Computed values

Task: estimate the PET-OMAD-S (machine-learned potential) result for a free-standing 2D crystal of WMoS4 (-1.5% biaxial strain in its plane).
Answer: E(ε) − E(0) 6.841 meV atom⁻¹ and average in-plane stress σ2D (+ tensile, − compressive) -2.644 N/m

Task: estimate the PET-OMAD-S (machine-learned potential) result for Li2CdSiO4 [C2/m] (-2.4% biaxial strain in the (001) plane).
Answer: E(ε) − E(0) 8.499 meV atom⁻¹ and average in-plane stress (tensile positive) -6.211 GPa

Task: estimate the PET-MAD-S 1.6+D3(BJ) (machine-learned potential) result for GaAl7P8 [R3m] (+2% biaxial strain in the (11-20) plane, other dimensions held).
Answer: E(ε) − E(0) 9.937 meV atom⁻¹ and average in-plane stress (tensile positive) 3.742 GPa

Q: What does PET-OMat-S (machine-learned potential) give for TaRuCo2 [P4/mmm] (+1.5% shear strain between [001] and [110])?
A: The E(ε) − E(0) is 1.465 meV atom⁻¹ and the σ_shear is 2.388 GPa.

Task: estimate the DFT (PBE) result for In4P2AsSb [Pmm2] (+2.25% uniaxial strain along [010]).
Answer: E(ε) − E(0) 2.827 meV atom⁻¹ and uniaxial stress (tension positive) 1.428 GPa

Q: What does MACE-MPA-0+D3(BJ) (machine-learned potential) give for YSc2In2N5 [R-3m] (-2% uniaxial strain along [1-100])?
A: The E(ε) − E(0) is 4.778 meV atom⁻¹ and the uniaxial stress (tension positive) is -6.196 GPa.

Task: estimate the MACE-MPA-0 (machine-learned potential) result for Ir5Sn7 [I4mm] (+3% uniaxial strain along [001]).
Answer: E(ε) − E(0) 8.274 meV atom⁻¹ and uniaxial stress (tension positive) 4.380 GPa

Task: estimate the GFN1-xTB (tight binding) result for zinc-blende AlAs (-2.4% uniaxial strain along [001]).
Answer: E(ε) − E(0) 1.712 meV atom⁻¹ and uniaxial stress (tension positive) -1.001 GPa